Simulation summary

LDA predicts that a 2D slab of WMoSTe₃ [P2₁/m, No. 11] (1 layer) (remark: doubtful: it includes the strain energy of another functional's geometry) has an E_form of -0.26 eV per atom.
MACE-MPA-0 (machine-learned potential) gives Hf₂TaSn₂Se₁₀ [C2/m, No. 12] (remark: doubtful: it includes the strain energy of another functional's geometry) an E_form of -0.81 eV per atom.
SCAN gives stannite-type Cu₂HgSiTe₄ (remark: doubtful: it includes the strain energy of another functional's geometry) an E_form of -0.12 eV per atom.
BLYP predicts that Mn₄Co₃Ni [Fmm2, No. 42] (remark: doubtful: it includes the strain energy of another functional's geometry) has an E_form of 0.08 eV per atom.
r2SCAN+D3(BJ) predicts that a 2D slab of WV₃Se₈ [Cm, No. 8] (1 layer) has an E_form of -0.67 eV per atom.
HSE06 gives Cs₄Ca₄AsPSb₂ [I4mm, No. 107] an E_form of -0.91 eV per atom.
r2SCAN predicts that Cd₂TaNbO₇ [Cm, No. 8] has an E_form of -2.41 eV per atom.
SCAN predicts that Y₃LuS₃O₄ [Amm2, No. 38] (remark: doubtful: it includes the strain energy of another functional's geometry) has an E_form of -3.22 eV per atom.
HSE06 gives η-Mn3N2 [I4/mmm] (remark: not the ground state; doubtful: it includes the strain energy of another functional's geometry) an E_form of -0.14 eV per atom. Experiment gives Mn3N2 (I4/mmm) a formation enthalpy of -204.2 kJ/mol, or -0.4233 eV/atom (tetragonal).
r2SCAN+SOC gives Cd2HgSSe2 [P3m1] (remark: doubtful: it includes the strain energy of another functional's geometry) an E_form of -0.61 eV per atom.
PBEsol gives IrRhNi₂Al₄ [R-3m, No. 166] an E_form of -0.80 eV per atom.
LDA predicts that MoIr [P4/mmm, No. 123] (remark: doubtful: it includes the strain energy of another functional's geometry) has an E_form of -0.31 eV per atom.
PET-OMAD-S (machine-learned potential) gives WPd₂Pt₆ [Immm, No. 71] an E_form of -0.22 eV per atom.
r2SCAN predicts that rock-salt AgCl [Fm-3m] has an E_form of -0.62 eV per atom. As measured, it has a formation enthalpy of -127.1 kJ/mol (chlorargyrite, 298.15 K).
LDA predicts that Ba₂C₂Cl [C2/c, No. 15] (remark: doubtful: it includes the strain energy of another functional's geometry) has an E_form of -0.79 eV per atom.
SevenNet-l3i5 (machine-learned potential) predicts that La₂YIn₃SeS₅ [Cm, No. 8] has an E_form of -1.40 eV per atom.
r2SCAN+rVV10 gives ZrSnPtSe₄S₂ [Cm, No. 8] an E_form of -0.84 eV per atom.
PET-MAD-S 1.6 (machine-learned potential) gives Mo₂Re₂S₅Se₃ [Pm, No. 6] (remark: doubtful: it includes the strain energy of another functional's geometry) an E_form of -0.61 eV per atom.
PBEsol predicts that HfZrNi₃ [Cmc2₁, No. 36] has an E_form of -0.42 eV per atom.
optPBE-vdW predicts that YRu₂CP [Cmcm, No. 63] has an E_form of -0.71 eV per atom.
r2SCAN+rVV10 predicts that Ti2WAl [P4/mmm] has an E_form of -0.30 eV per atom.
r2SCAN gives TaNb₃W₅ [Imm2, No. 44] an E_form of -0.05 eV per atom.
MACE-MPA-0 (machine-learned potential) gives La3NiIn3Ge2 [P-62m] an E_form of -0.65 eV per atom.
SevenNet-l3i5+D3(BJ) (machine-learned potential) predicts that In₂AlTe₃ [C2/m, No. 12] has an E_form of -0.28 eV per atom.
HSE06 predicts that La6Pt4CuAuIn6 [P-62m] has an E_form of -0.99 eV per atom.
PBEsol gives MgCd3Ga5 [Fmm2] an E_form of 0.00 eV per atom.
r2SCAN+D3(BJ) gives ZrGe₂N₄ [Cc, No. 9] an E_form of -0.66 eV per atom.
PBEsol predicts that ordered In₀.₆Ga₀.₄P [C2, No. 5] has an E_form of -0.27 eV per atom.
optB88-vdW predicts that CaNi₄Sn₆ [I-42m, No. 121] (remark: doubtful: it includes the strain energy of another functional's geometry) has an E_form of -0.18 eV per atom.
LDA gives Sc₂NiAg [P4/mmm, No. 123] (remark: doubtful: it includes the strain energy of another functional's geometry) an E_form of -0.41 eV per atom.
LDA gives Al₅GaSi₆P₆ [Cm, No. 8] (remark: doubtful: it includes the strain energy of another functional's geometry) an E_form of -0.35 eV per atom.
SevenNet-l3i5 (machine-learned potential) predicts that Nb₁₆ZrV [C2/m, No. 12] has an E_form of 0.04 eV per atom.